First-principles data

At the RPBE//rev-vdW-DF2 level, Ru(EtCp)2 adsorbed on Ru(0001) precovered with 1.3 (EtCp) per nm² (periodic surface cell of 1.59 square nanometres) (remark: the same calculation in rev-vdW-DF2 missed its lab check on clean surfaces) shows a chemisorption or physisorption energy (negative if bound) of 1.10 eV and a coverage-induced change in adsorption energy from the clean surface (positive if weaker) of 0.52 eV. According to RPBE//rev-vdW-DF2, the reaction CHCHCCH* → C2H2* + CHC* on Mo(110) (remark: not checked against measurements) has an energy change of the surface reaction, each species adsorbed on its own of -0.97 eV. According to optB88-vdW//rev-vdW-DF2, c-CH$_2$CH$_2$CH$_2$CH$_2$CH$_2$CH$_2$CH$_2$CH$_2$/Ir(111) (remark: the same calculation in rev-vdW-DF2 missed its lab check) has a chemisorption or physisorption energy (negative if bound) of -0.93 eV and a formation energy w.r.t. CH$_4$(g) + H$_2$(g) of 4.53 eV. At the ωB97M-V/SMD//B3LYP-D4 with no outer waters level, the reaction [GaCl$_2$(H$_2$O)$_4$]⁺ + Cl⁻ ⇌ [GaCl$_3$(H$_2$O)] + 3 H$_2$O in aqueous solution (remark: this method missed its lab check; the method's mean absolute error on like measurements is 8.1 log units) shows a decadic logarithm of the complexation constant at 25 °C of 10.3 and a standard reaction free energy ΔG° at 25 °C of -58.8 kJ mol⁻¹. According to DFT-r2SCAN, interstitial F diffusion in corundum (Al$_2$O$_3$) (path: the lowest for long-range travel within one plane, charge +1) (remark: not checked against measurements) has a migration barrier of 1.91 eV. According to LAK on r2SCAN geometries, an O atom (bonded to 2 In and 1 Ga; 3.27 Å from the defect) at interstitial H (charge -1; as H on metal; nearest metals In at 1.8 Å, Ga at 1.9 Å, Ga at 3.2 Å, In at 3.3 Å and Ga at 3.7 Å) in amorphous indium-gallium oxide (1:2 In:Ga) (remark: such values missed their lab check; a learned potential made the glass; usually not the lowest form at this charge) has a C_Q(¹⁷O) of 4.80 MHz. At the HSE06-D3(BJ)//r2SCAN+rVV10 level, the etch step (*Si)2(*SiCl)SiCl + Cl(g) → (*Si)(*SiCl)SiCl2 + *Si• (Cl• breaking the Si-Si back bond) on Si(100)-(2×1):Cl with one Cl on each dimer atom (in-plane supercell area: 1.18 nm2) (remark: not checked against measurements; without the halogen atom's spin-orbit coupling) shows a reactant adsorption energy before reaction (negative means binding) of -0.17 eV. At the transition-state theory on rev-vdW-DF2//r2SCAN+rVV10 level, the reaction Mo(MeCp)(CO)2(NO) → O* + C8H7MoNO2* (Mo(MeCp)(CO)2(NO) = dicarbonyl(methylcyclopentadienyl)(nitrosyl)molybdenum) at a full inhibitor layer of acetic acid (bound by AcOH → C2H3O2* + ½ H2; 5.6 per nm²), less one molecule per cell, on bare TiN(100) (1.78 nm² cell, gas at 10 Pa) (remark: not checked against measurements; its electronic state is in doubt; with estimated vibrations) shows a log10 of the net turnover frequency in s⁻¹ at 150 °C, neglecting competing reactions of 0.6, a log10 of the net turnover frequency in s⁻¹ at 250 °C, neglecting competing reactions of -0.2 and a log10 of the net turnover frequency in s⁻¹ at 350 °C, neglecting competing reactions of -1.0. At the CCSD(T)//ωB97X-D3(BJ) level, the reaction Ge$_2$H$_6$(g) + e⁻ → GeH$_3$⁺(g) + GeH$_3$(g) + 2e⁻ (remark: not checked against measurements) shows a thermodynamic energy threshold E$_{thr}$ at 0 K of 10.95 eV. According to r2SCAN ΔSCF on r2SCAN+rVV10 geometries, an O atom (in O3; bonded to O, and to C of the surface; accepting an H bond from O) of reacted O3 (turned into CH3O3 (with CH3 from the slab, on Si)) on (101) face of alpha-cristobalite SiO$_2$ with 2.4 O-bound trimethylsilyl groups and 2.4 OH groups per square nanometre (adsorbed at a surface density of 0.61 × 10¹⁴ per cm²) (remark: its lab check passed, but had no case like this; one of several forms of this termination; other products may be lower) has an initial-state contribution to the substrate-referenced oxygen 1s binding-energy shift of 2.04 eV. At the transition-state theory on rev-vdW-DF2//r2SCAN+rVV10 level, the reaction SiH3(NiPr2) → SiH2(NiPr2)* + H* (SiH3(NiPr2) = (diisopropylamino)silane) at a full inhibitor layer of aniline (bound by aniline → C6H6N* + ½ H2; 2.0 per nm²) on W (110), bare (1.48 nm² slab cell, gas phase at 10 Pa) (remark: not checked against measurements; assumes that the H is carried off; with estimated vibrations) shows a log10 of the net turnover frequency in s⁻¹ at 150 °C, neglecting competing reactions of 4.3, a log10 of the net turnover frequency in s⁻¹ at 250 °C, neglecting competing reactions of 4.3 and a log10 of the net turnover frequency in s⁻¹ at 350 °C, neglecting competing reactions of 4.3. At the r2SCAN with semicore states level, an In atom (bonded to 5 O at 2.10 to 2.20 Å) in amorphous indium-zinc oxide (5:1 In:Zn) (undefected host, quenched structure no. 2) (remark: such values missed their lab check, which had only other elements; a learned potential made the glass) shows a C_Q (e²qQ/h) of ¹¹⁵In of 267 MHz. According to r2SCAN+rVV10, layered hexagonal (held flat) AlN with Mg on 16.7% of the cation sites and Zr on 16.7% of the cation sites (stress-free, one quasi-random Al32Mg8Zr8N48 cell) has a volume per cation of 21.74 Å3 and a c-to-a ratio of 1.261. At the scalar-relativistic r2SCAN level, a two-atom system of uncharged Mn and Ba in free space (unrestricted formalism, lowest electronic state obtained) shows a difference between the numbers of majority- and minority-spin electrons at 1.4 Å of 1, a difference between the numbers of majority- and minority-spin electrons at 1.5 Å of 1, a difference between the numbers of majority- and minority-spin electrons at 1.6 Å of 1 and a difference between the numbers of majority- and minority-spin electrons at 1.8 Å of 3. According to transition-state theory on rev-vdW-DF2//r2SCAN+rVV10, H2 adsorbed on amorphous Si3N4 with 4.3 NH2 and 4.3 NH per nm², carrying the product of N-H* + Ru(EtCp)(dmpd) → N-Ru(EtCp)* + Hdmpd (1.16 nm² slab cell, gas phase at 10 Pa) (remark: not checked against measurements; includes a rearrangement of the surface; one patch of a glass that a learned potential made; the precursor's own reaction is doubtful; the reference surface relaxed to a lower form; the slab has a lower form) has a log10 of the equilibrium fractional coverage of the molecular (non-dissociated) precursor state at 250 °C, ignoring its reactions of -8.9. According to DLPNO-CCSD(T)/CBS//B3LYP-D4 plus ωB97M-V/SMD solvation with no outer waters, the aqueous equilibrium [MoO3(OH)]⁻ + C2H5NO2 ⇌ [MoO3(C2H4NO2)(H2O)]⁻ (ligand, in any protonation state: glycinate) (remark: not checked against measurements, and ωB97M-V/SMD's mean absolute error on binding constants is 8.1 log units) has a log10(K$_{eq}$) at T = 25 °C of 0.0. According to CCSD(T)//ωB97X-D3(BJ), the gas-phase dissociative ionization e⁻ + GeMe → Ge⁺ + CH3 + 2 e⁻ (remark: not checked against measurements) has a thermodynamic energy threshold E$_{thr}$ at 0 K of 10.35 eV. At the DFT-HSE06 level, Hf-site Cr (Cr$_{Hf}$) in polar orthorhombic HfO$_2$ (Pca2$_1$, No. 29) shows a distance between Cr and its nearest neighbor O in the -1 charge state of 1.94 Å, an off-center displacement of Cr (charge state -1) of 0.29 Å, a distance between Cr and its nearest neighbor O in the -2 charge state of 2.03 Å and an off-center displacement of Cr (charge state -2) of 0.20 Å. At the PBEsol on HSE06 geometries level, Al on Ti's site in rutile TiO2 (P42/mnm) (charge +1, spin 1, about Cs symmetry, nucleus: Al with 6 O at 1.87 to 1.95 Å, part of the defect, 1.95 Å from the atom with the most spin) (remark: the sign means little, as η is near 1) shows an e²qQ/h of ²⁷Al of -1.96 MHz. According to DFT-PBEsol, anti-site disordering in VSi$_2$ (P6$_2$22, No. 180) (chemical long-range order 0.50 on a scale from 0 for random to 1 for ordered) (remark: the lattice partly rebuilt itself on relaxing; a cell changed shape, which a film might not allow) has a closest V···V contact of 2.39 Å, a smallest separation between any vanadium atom and its nearest silicon neighbour of 2.30 Å and a closest Si···Si contact of 2.31 Å. At the r2SCAN + T-matrix and Boltzmann transport level, In-site Ti (Ti$_{In}$) in ZnInGaO$_4$ (R3m, No. 160) (ordered cell, q = +1, no phonon-electron scattering, isotropic average) (remark: this method missed its lab check on dopants that give free carriers; the defect's scattering is probably a little low; the change in the bonds probably reaches beyond the atoms calculated; the real, disordered material conducts heat much less well) shows a phonon thermal conductivity at 300 K and a defect density of 1 × 10¹⁷ cm⁻³ of 24.8 W m⁻¹ K⁻¹, a κ$_L$ at 300 K with 1 × 10¹⁸ defects/cm³ of 24.7 W m⁻¹ K⁻¹, a κ$_L$ at 300 K with 1 × 10¹⁹ defects/cm³ of 24.4 W m⁻¹ K⁻¹, a κ$_L$ at 300 K with 1 × 10²⁰ defects/cm³ of 22.2 W m⁻¹ K⁻¹ and a κ$_L$ at 300 K with 1 × 10²¹ defects/cm³ of 15.3 W m⁻¹ K⁻¹. At the HSE06 on r2SCAN+rVV10 geometries level, wurtzite ZnO alloyed with Mg at 50% of the cation sites ((0001) epitaxial film, biaxial strain of +3%, alloy modelled by one Zn$_{24}$Mg$_{24}$O$_{48}$ SQS, spatially uniform P reversal passing through hexagonal BN-like layers) (remark: not checked against measurements) shows a polarisation switching barrier of 56.5 meV per formula unit. At the r2SCAN+rVV10 level, the reaction Si-O + H2O → Si-OH + H-O of one molecule with one Si-O bond in Al$_2$SiO$_5$ glass (at one 1.61 Å bond picked for a low product, with the attacked Si bonded to 4 O, and the leaving O to 1 Si and 1 Al at an angle of 113° to the bond, at the transition state) (remark: a learned potential made the glass; other bonds change too; the highest of 2 saddles; a higher saddle may lie on the way) shows a Bader effective charge of the Si being attacked of 3.22 e, a leaving O Bader charge of -1.54 e, a Bader charge q of the O from the incoming molecule of -1.37 e and a partial charge (Bader) on the transferred H of 0.64 e. According to scalar-relativistic PBE0, an isolated pair of neutral Cl and Sr atoms (lowest electronic state found, relative to the separate atoms) (remark: not checked against measurements) has an interaction energy ΔE$_{int}$ at 1.8 Å of 2.893 eV, an interaction energy ΔE$_{int}$ at 2 Å of -1.427 eV and an interaction energy ΔE$_{int}$ at 2.2 Å of -3.447 eV. At the transition-state theory on optB88-vdW//r2SCAN+rVV10 level, the reaction O-H* + HfCp(NMe2)3 → O-Hf(C5H5)(NMe2)2* + HNMe2 (HfCp(NMe2)3 = (cyclopentadienyl)tris(dimethylamido)hafnium) on Cu2O(100) with 5.6 bridging OH per nm² (a model of copper's native oxide) (1.43 nm² cell, gas at 10 Pa) (remark: r2SCAN+rVV10 missed its lab check on sticking probabilities) shows a log10 of the net turnover frequency in s⁻¹ at 150 °C, neglecting competing reactions of 4.1, a log10 of the net turnover frequency in s⁻¹ at 250 °C, neglecting competing reactions of 4.1, a log10 of the net turnover frequency in s⁻¹ at 350 °C, neglecting competing reactions of 3.7 and a log10 of the net turnover frequency in s⁻¹ at 450 °C, neglecting competing reactions of 2.8. At the transition-state theory on RPBE//r2SCAN+rVV10 level, the etch step *RhF + *F → RhF2(g) (the Rh is an adatom, and takes F from the terrace) on Rh(111) with a terrace F density of 1.0 per nm² (in-plane supercell area: 0.99 nm2) (remark: not checked against measurements; a higher saddle may lie on the way; its electronic state is in doubt; r2SCAN+rVV10's magnetism here may be an artefact; the products lie above the transition state) shows a log10 k for crossing the barrier at 25 °C (k in s⁻¹) of 10.9, a log10 k for crossing the barrier at 250 °C (k in s⁻¹) of 11.6 and a log10 k for crossing the barrier at 600 °C (k in s⁻¹) of 12.0. According to CCSD(T)//ωB97X-D3(BJ), the dissociative (e,2e) reaction of gas-phase SnFI$_2$ leading to atomic F and rearranged SnI$_2$⁺ (remark: not checked against measurements) has a thermodynamic energy threshold E$_{thr}$ at 0 K of 11.91 eV. According to DLPNO-CCSD(T)/CBS//B3LYP-D4 plus ωB97M-V/SMD solvation, OH⁻-mediated Si–O bond scission in the SiO$_2$ model cluster Si(OH)$_2$F-OSiH$_3$ in water (1 further explicit water, etchant at 1 mol/L, associative path) (remark: this method missed its lab check; with so few waters the separated reactants lie too high, so the etchant seems too reactive) has a ΔG$_{RC}$ relative to isolated reactants (T = 25 °C) of -42.9 kJ mol⁻¹, a G$_{rel}$ of the Si–O bond-forming, H-transfer transition state TS1 (25 °C, zero at separated reactants) of 9.7 kJ mol⁻¹, a Gibbs free energy of the intermediate (adduct) relative to the separated reactants at 25 °C of -53.9 kJ mol⁻¹, a ΔG$_{TS2}$ relative to the free reactants (Si-O breaking, T = 25 °C) of -15.9 kJ mol⁻¹ and a ΔG of the product complex vs. separated reactants (25 °C) of -37.7 kJ mol⁻¹. According to r2SCAN+rVV10, Pca2₁ Hf$_{0.5}$Zr$_{0.5}$O$_2$ with 6.25% Sc on cation sites, compensated by vacancies on 1.56% of O sites ((001) film, equibiaxial strain -2%, one SQS realization, cell contents Hf$_{15}$Zr$_{15}$Sc$_2$O$_{63}$) has an effective coordination number around Sc of 6.3, an average length of bonds to Sc of 2.119 Å, an effective coordination number around Hf of 6.7, an average length of bonds to Hf of 2.113 Å, an effective coordination number around Zr of 6.7 and an average length of bonds to Zr of 2.126 Å. At the HSE06 (partly with r2SCAN force constants) + T-matrix and Boltzmann transport level, Ir on C's site in 4H-SiC (P63mc) (4H polytype, quasi-cubic (k) C site, charge +1, no free-carrier scattering, 1e20 defects/cm³, 300 K, relaxation-time approximation) (remark: the same calculation in r2SCAN missed its lab check on dopants that give free carriers; the defect's scattering is probably a little low; from a small supercell, whose images affect the defect strongly) shows a frequency up to which the spectral thermal conductivity integrates to 50% of κ$_{lat}$ of 5.8 THz and a phonon mean free path at 50% cumulative thermal conductivity of 150 nm. At the ωB97M-V//ωB97X-D3(BJ) level, the reaction CH$_2$(SiH$_3$)$_2$(g) + e⁻ → SiH$_3$CHSiH$_3$⁺(g, rearranged) + H⁻(g) + e⁻ (parent molecule: 1,3-disilapropane) (remark: not checked against measurements) shows a thermodynamic energy threshold E$_{thr}$ at 0 K of 9.68 eV. At the DFT-HSE06 level, a Ga dangling bond (backed by three N) near the interface of SiO2 on the polar faces of GaN (0.6 Å into the GaN from interface 1, the Ga face, (0001), of GaN against SiO2) (remark: one site in one model; one charge is only metastable; this method failed its lab check on Si and SiC) shows a (0/-1) charge transition level above the VBM of GaN of 3.57 eV, a trap depth below the GaN conduction band edge, 0/-1 transition of -0.36 eV, a (0/-1) charge transition level above the VBM of amorphous SiO$_2$ of 4.61 eV and an E$_C$ − E$_t$ (0/-1, a-SiO$_2$) of 2.87 eV.